## Zn3Pb2SiCl18, 2D slab
GGA-PBEsol results
remark: doubtful: the cell and its end members may not have kept one structure
E_mix (reference: ZnPbCl6 and ZnSiCl6 sheets of the same type): 0.107 meV/atom